DFT results

C1 Ca2 F2 N2 in P3̄m1, No. 164 | r2SCAN meta-GGA | stiffness coefficient c11: 118 GPa | stiffness coefficient c12: 49.0 GPa | stiffness coefficient c13: 61.7 GPa | stiffness coefficient c33: 160 GPa | stiffness coefficient c44: 8.0 GPa | stiffness coefficient c14: -2.6 GPa
Au1 Ir2 Ti3 in P4/mmm, No. 123 | r2SCAN meta-GGA | calculated fundamental gap including spin–orbit effects: 0.00 eV
C₁₇H₁₉ClN₂O₃ in C2, No. 5 | r²SCAN+rVV10 | stiffness coefficient c46: -0.9 GPa
Al1 Cu4 Zr1 in F4̄3m, No. 216 | r2SCAN meta-GGA | average volume per atom: 14 Å^3/atom